First-principles data

formula, case, method, remark, minimum energy thermochemically required for the reaction at 0 K [eV]
the gas-phase ion-pair formation e⁻ + LaOCl → LaCl⁺ + O⁻ + e⁻, -, r²SCAN-D4//ωB97X-D3(BJ), not checked against measurements, 11.86
gas-phase dissociative ionization e⁻ + AlMe2(CF3) → AlMe2 + CF3⁺ + 2 e⁻, -, CCSD(T)//ωB97X-D3(BJ), not checked against measurements, 12.63
"dissociative electron ionisation of an isolated GeCl2(NH2)2 molecule giving neutral GeCl(NH2)2, Cl⁺ and 2 outgoing electrons", -, PBE0-D3(BJ)//ωB97X-D3(BJ), not checked against measurements, 17.02
gas-phase dissociative ionization e⁻ + Sn(OMe) → Sn⁺ + OCH3 + 2 e⁻, -, CCSD(T)//ωB97X-D3(BJ), not checked against measurements, 10.31
gas-phase ion-pair formation e⁻ + SbMe2(iPr) → SbMe2⁻ + iPr⁺ + e⁻, -, r²SCAN-D4//ωB97X-D3(BJ), not checked against measurements, 8.64
gas-phase dissociative electron attachment e⁻ + ZnCp → Zn + Cp⁻, -, B2GP-PLYP-D3(BJ)//ωB97X-D3(BJ), not checked against measurements, -1.10
"dissociative electron ionisation of an isolated TaO2F molecule giving neutral TaOF, O⁺ and 2 outgoing electrons", -, r²SCAN-D4//ωB97X-D3(BJ), not checked against measurements, 20.62
gas-phase ion-pair formation e⁻ + GaMe2(OMe) → GaMe2⁺ + OCH3⁻ + e⁻, -, CCSD(T)//ωB97X-D3(BJ), not checked against measurements, 8.63
the gas-phase dissociative ionization e⁻ + EtNH2 → NHEt + H⁺ + 2 e⁻, parent molecule: ethylamine, PBE0-D3(BJ)//ωB97X-D3(BJ), -, 17.68
"dissociative electron ionisation of an isolated HOF molecule giving neutral OH, F⁺ and 2 outgoing electrons", -, PBE0-D3(BJ)//ωB97X-D3(BJ), not checked against measurements, 19.37
gas-phase ion-pair formation e⁻ + Te(NMe2)(OH) → Te(NMe2)⁺ + OH⁻ + e⁻, -, PBE0-D3(BJ)//ωB97X-D3(BJ), not checked against measurements, 8.52
the gas-phase dissociative ionization e⁻ + SiMe3(vinyl) → SiMe3 + C2H3⁺ + 2 e⁻, -, r²SCAN-D4//ωB97X-D3(BJ), not checked against measurements, 12.71